Computed values

Compound	Symmetry	System	Functional	Result
YNb2Pd9	I4/mmm, No. 139	neutral V(Pd) (site 3 of 4), 24-atom cell	HSE06	D(E) averaged from about 0.4 eV below to about 0.4 eV above EF 0.314 states/eV per atom
Ti6Ge2Si	P31m, No. 157	-	r²SCAN+SOC	D(E) averaged from about 0.4 eV below to about 0.4 eV above EF 0.632 states/eV per atom
MnFe5Pd2	Pmmm, No. 47	-	r2SCAN	D(E) averaged from about 0.4 eV below to about 0.4 eV above EF 0.667 states/eV per atom; degree of spin polarisation around EF -59.29 %; maximum spin magnetic moment on a single atom 3.885 μ_B
Ta4Se3S5	Cm, No. 8	-	rVV10	D(E) averaged from about 0.4 eV below to about 0.4 eV above EF 0.497 states/eV per atom; mixing energy relative to TaS2 and TaSe2 in the R-3m structure 0.391 meV atom⁻¹
SrLa3Zn2	P4/mmm, No. 123	-	BEEF-vdW	D(E) averaged from about 0.4 eV below to about 0.4 eV above EF 1.256 states/eV per atom
Mg3Pd	P6_3cm, No. 185	neutral V(Mg) (site 2 of 4), 24-atom cell	MS-PBEl	D(E) averaged from about 0.4 eV below to about 0.4 eV above EF 0.433 states/eV per atom
B2 PdAl	-	Pt(Al), 3.7% Pt	r2SCAN	D(E) averaged from about 0.4 eV below to about 0.4 eV above EF 0.312 states/eV per atom
NiRu3Co4Si3Ge	Pm, No. 6	-	HSE06	D(E) averaged from about 0.4 eV below to about 0.4 eV above EF 0.333 states/eV per atom
Mg3Hf3Zr	P6_3/m, No. 176	neutral V(Hf), 28-atom cell	LDA	D(E) averaged from about 0.4 eV below to about 0.4 eV above EF 0.908 states/eV per atom
HfCoSi	Pnma, No. 62	-	HSE03	D(E) averaged from about 0.4 eV below to about 0.4 eV above EF 0.505 states/eV per atom
ScHf2Rh4Zn	R-3m	Hg substituting for Zn, 1 in 4	r2SCAN	D(E) averaged from about 0.4 eV below to about 0.4 eV above EF 0.525 states/eV per atom
Ag2In	Pnma, No. 62	-	HSE12s	D(E) averaged from about 0.4 eV below to about 0.4 eV above EF 0.250 states/eV per atom
Pd2AuIn	P4/mmm, No. 123	Ni(Au), 1 in 8	PBEsol	D(E) averaged from about 0.4 eV below to about 0.4 eV above EF 0.366 states/eV per atom
1T-NbS2	P-3m1	Zn substituting for Nb, 25% Zn	rVV10	D(E) averaged from about 0.4 eV below to about 0.4 eV above EF 0.375 states/eV per atom
NbV2	Fd-3m, No. 227	Mo(Nb), 1 in 8	MS-B86bl	D(E) averaged from about 0.4 eV below to about 0.4 eV above EF 1.200 states/eV per atom
CeNiSb2	P4/nmm, No. 129	-	r2SCAN	D(E) averaged from about 0.4 eV below to about 0.4 eV above EF 1.783 states/eV per atom